First-principles data

PtSn2 (110)/B4C (010)
functional: r²SCAN+rVV10 with HSE06 band edges
remark: this method failed a lab check: a barrier's change between two metals on one substrate
electron barrier: 2.07 eV
hole barrier: 1.71 eV